Calculated properties

fluorinated wurtzite-phase ZnO(10-10) in a rearranged configuration carrying F, with O atoms replaced at an areal density of 2.2 nm⁻², each by 2 F, 1.34 nm² cell; HSE06//r2SCAN+rVV10 (remark: a rebuilt layer, which a real surface needn't reach); valence band edge of the top half of the slab, referenced to the vacuum level -8.69 eV; vacuum-referenced CBM projected on the upper half of the slab -5.45 eV
gas-phase dissociative ionization e⁻ + AsMe2Ph → AsMe2 + Ph⁺ + 2 e⁻; PBE0-D3(BJ)//ωB97X-D3(BJ) (remark: not checked against measurements); thermodynamic energy threshold E_thr at 0 K 11.38 eV
α-cristobalite SiO2(101) with a single-silanol density of 4.9 nm⁻², band of the scissor of CH2 bonded to C and Si (one mode per cell) at the reacting site after the step O-H* + Si(nPr)Cl3 → O-Si(nPr)Cl2* + HCl, 1.6 nm² cell; GGA-PBEsol (remark: not checked against measurements; the product may have lower forms); integrated IR absorption intensity per cell, polarised along the surface normal 3.1 km/mol
Ir(acac)3* + O* → Ir(CH3C(O)CC(CH3)O)(acac)2* + OH* on Ir(111), acac: acetylacetonate; rev-vdW-DF2 (remark: this method missed its lab check; the barrier may be far too high, as the path may not begin at the reactant's lowest pose); activation energy relative to the separately adsorbed reactants 1.43 eV
amorphous gallium zinc oxide (Ga:Zn = 2:1 in atomic ratio) with interstitial hydrogen, 168-atom sample no. 2, Fermi level at the conduction band minimum, against ½H2; DD-PBE0 (remark: a learned potential made the glass; the activation energy is too high, to judge by measurements); E_f + E_m (lowest formation energy, long-range migration barrier), q = +1 1.20 eV
hydroxyl-covered monoclinic ZrO2(-111) with a bridging OH density of 4.5 × 10¹⁴ cm⁻², S atom (in C2H5S; bonded to C, and to 2 Zr of the surface) of the adsorbed product of the step OH* + EtSH → SEt* + H2O, coverage 0.75 per nm²; r2SCAN ΔSCF on r2SCAN+rVV10 geometries (remark: not checked against measurements; the product may have lower forms); binding-energy shift ΔE_b of the S 2p3/2 photoelectron peak from that of S bound to H and C in gas-phase EtSH -3.16 eV; initial-state part of the S 2p3/2 shift (relative to S bonded to H and C in gaseous EtSH) -0.80 eV; final-state (screening) part of the S 2p3/2 shift (relative to S bonded to H and C in gaseous EtSH) -2.36 eV
cleavage of one H atom from adsorbed C2H5 to form C2H4* and H* on the Sc/Si termination of ScSi(010) (axes chosen so that c < a < b); rev-vdW-DF2 (remark: not checked against measurements); energy change of the surface reaction, each species adsorbed on its own 0.42 eV
hexafluorobutadiene adsorbed on Si(100)-(2×1), with one OH and one H on each dimer, and every OH on the same side of the row, coverage 0.85 per nm², intact; r2SCAN+rVV10 (remark: at best metastable, as a reacted form is lower in r2SCAN+rVV10); Q_Bader(adsorbate), net -0.03 e; adsorption-induced change in vacuum level, ΔE_vac -0.01 eV
isolated system of one neutral iodine atom and one neutral tungsten atom, lowest electronic state found, the interaction energy over the bare nuclei's repulsion; scalar-relativistic r2SCAN (remark: not checked against measurements; lacks spin-orbit coupling, which matters here); Coulomb screening function at an internuclear distance of 1.2 Å 0.00285; Coulomb screening function at an internuclear distance of 1.3 Å 0.00207; Coulomb screening function at an internuclear distance of 1.4 Å 0.00150; Coulomb screening function at an internuclear distance of 1.5 Å 0.00106; Coulomb screening function at an internuclear distance of 1.6 Å 0.000732; Coulomb screening function at an internuclear distance of 1.8 Å 0.000308
isolated system of one neutral potassium atom and one neutral strontium atom, lowest electronic state found, relative to the separate atoms; scalar-relativistic ωB97M-V (remark: not checked against measurements); two-body interaction energy at 0.6 Å separation 771.1 eV; two-body interaction energy at 0.7 Å separation 487.9 eV; two-body interaction energy at 0.8 Å separation 321.2 eV; two-body interaction energy at 0.9 Å separation 214.1 eV; two-body interaction energy at 1 Å separation 144.3 eV; two-body interaction energy at 1.1 Å separation 100.4 eV
polar orthorhombic (Pca21) ZrO2 with Sn on 25% of the cation sites, stress-free, one quasi-random Zr24Sn8O64 cell; r2SCAN+rVV10 (remark: not checked against measurements); unit-cell parameter a 5.336 Å; unit-cell edge b 5.039 Å; c-axis lattice parameter 5.098 Å
gas-phase reaction Hf(CH3)2Cp2 + SiH(OSiH3)3 → Hf(Si(OSiH3)3)(CH3)Cp2 + CH4, second reactant: a molecular model of a hydride; surface modeled: silica; ωB97M-V//ωB97X-D3(BJ); quantum tunnelling correction factor at 100 °C from the Eckart model for the highest transition state 2.1; quantum tunnelling correction factor at 200 °C from the Eckart model for the highest transition state 1.6; quantum tunnelling correction factor at 300 °C from the Eckart model for the highest transition state 1.4; quantum tunnelling correction factor at 400 °C from the Eckart model for the highest transition state 1.2
H-terminated Si0.5Ge0.5(100)-(2×1) (one H per dimer atom), C atom (in C2H5; bonded to 3 H and C) of reacted ZnEt2 (split into C2H5Zn (on Ge) and C2H5 (on Si)), coverage 0.82 per nm²; r2SCAN+rVV10 (remark: one random arrangement of the alloy; other products may be lower); r(C-H) 1.09 Å; length of the C–C bond 1.53 Å; perpendicular height above the outermost heavy atom of the adsorbate-free substrate 2.8 Å
bilayer of H-MoSTe (Te-Mo-S from the bottom) on WSe2 in AbA BcB stacking, sites lettered from the bottom, anions in capitals, strained to a common lattice; DFT-LDA (remark: not checked against measurements); perpendicular distance between facing atomic planes of neighbouring layers 3.322 Å; electrostatic potential jump from the vacuum below to the vacuum above -1368.9 mV; rigid-layer shear mode frequency 15.6 cm^-1; interlayer breathing mode frequency in the rigid-layer approximation 26.4 cm^-1
adlayer of NiCp on Ni-terminated δ-Ni2Si(100) (axes b < a < c), 1.57 nm² cell; r2SCAN+rVV10//rev-vdW-DF2 (remark: not checked against measurements); average formation energy per adsorbate at a coverage of 0.6 nm⁻², relative to bulk Ni and gas-phase CH4 and H2 4.81 eV; average formation energy per adsorbate at a coverage of 1.3 nm⁻², relative to bulk Ni and gas-phase CH4 and H2 4.80 eV; average formation energy per adsorbate at a coverage of 2.5 nm⁻², relative to bulk Ni and gas-phase CH4 and H2 5.15 eV; average formation energy per adsorbate at a coverage of 3.2 nm⁻², relative to bulk Ni and gas-phase CH4 and H2 5.27 eV; average formation energy per adsorbate at a coverage of 3.8 nm⁻², relative to bulk Ni and gas-phase CH4 and H2 5.68 eV; average formation energy per adsorbate at a coverage of 4.5 nm⁻², relative to bulk Ni and gas-phase CH4 and H2 5.95 eV
Mn substituting for Al at the Σ3 (112)[1-10] symmetric tilt grain boundary in CsCl-type RuAl, 1.15 solute atoms per nm²; r2SCAN meta-GGA; closest Mn-Ru approach 2.52 Å; closest Mn-Al approach 2.99 Å; QTAIM (Bader) atomic charge of the Mn solute 0.68 e; grain boundary expansion relative to the clean boundary, measured along the boundary normal 0.01 Å